DFT results

Hf$_{2}$PtNiGe$_{2}$ [P$\bar{4}$m2], -1% isotropic strain within the (001) plane | GW (G₀W₀@PBE) | theoretical bandgap: 0.67 eV
Cd$_{2}$SSe [P$\bar{6}$m2], +2.4% isotropic strain within the (0001) plane | SevenNet-0 (machine-learned potential) | strain energy: 7.705 meV/atom | mean biaxial stress (tension positive): 2.215 GPa
CaCdAsI [Pmm2], at 1 GPa | AM05 | average electron effective mass: 0.22 m0
HfSnO$_{4}$ [Cmmm], +1.6% isotropic strain within the (010) plane | GW (G₀W₀@PBE) | theoretical minimum direct band gap: 3.663 eV
LiAg2Cl6 [P321] | SevenNet-0 (machine-learned potential) (remark: without LO-TO splitting) | ω$_{max}$(Γ): 328 cm-1
hexagonal GaInO$_{3}$ [P6$_{3}$/mmc] | r2SCAN | static dielectric constant ε$_{0}$: 11.8
SnSi$_{4}$C$_{5}$ [R3m] | PET-MAD-S 1.6 (machine-learned potential) | c$_{44}$: 122.7 GPa
GaAl$_{2}$P$_{3}$ [P3m1] | LDA | volume: 19.9 A^3/atom
CdZn$_{2}$Te$_{3}$ [Imm2] | MACE-MPA-0 (machine-learned potential) | volume: 32.0 A^3/atom
Sr$_{2}$HfSnO$_{6}$ [I4/m] | PBEsol | a: 5.698 Å | lattice constant c: 8.221 Å | theoretical density: 7.073 g/cc | ⟨d$_{NN}$⟩: 2.164 Å | minimum distance from Hf to its nearest neighbors: 2.052 Å | longest Hf–X distance (X = first-shell neighbor): 2.058 Å
hexagonal Mg2Ni [P6222], -1% uniaxial strain along [0001] | PW91 | density of states N(E) averaged over approximately E$_{F}$ ± 0.4 eV: 0.459 states/eV per atom
Ce$_{2}$O$_{2}$S [P$\bar{3}$m1] | SevenNet-0 (machine-learned potential) | volume: 18.3 A^3/atom
GeBiGaSe$_{4}$ [I$\bar{4}$m2] | PBEsol (remark: doubtful: it includes the strain energy of another functional's geometry) | E$_{f}$: -0.20 eV per atom
MoSeTe [P$\bar{6}$m2] | PW91 | average electron effective mass: 0.71 m0
GeBi$_{2}$As$_{2}$I$_{2}$ [R$\bar{3}$m] | r2SCAN+rVV10 | volume: 30.0 A^3/atom
CoNiCuSn [P2$_{1}$/m], +1.5% uniaxial deformation along [001], cell otherwise fixed | PBE | magnetic moment: 0.33 Bohr magnetons per atom